Simulation summary

Mg3Al2N4 [C2/c]
functional: r2SCANh, of the electrons alone, at long wavelengths
birefringence Δn: 0.055
n: 2.078

Ag2 S2 Se1 Sn1 [Cmc21]
functional: r2SCAN+rVV10
computed E_gap: 0.43 eV